Calculations on rhombohedral As1 Ca2 F1 [R-3m, no. 166] with GGA-PBE yield a theoretical density of 3.194 g/cm3, an average nearest-neighbour interatomic distance of 2.834 Å, a lattice parameter a of 4.184 Å, a unit-cell parameter c of 17.91 Å and a ⟨d_NN⟩ (As site, 6-fold coordination) of 2.851 Å. Calculations on tetragonal O6 Ru1 Sr2 Zr1 [I4/m, no. 87] (-4.5% biaxial strain parallel to (001)) with GGA-PBEsol yield a spin polarization near the Fermi level of -80.31 %, a largest local magnetic moment (spin contribution) of 1.364 μB, a total energy per atom referenced to zero strain of 58.19 meV/atom and a mean in-plane stress (negative in compression) of -16.65 GPa.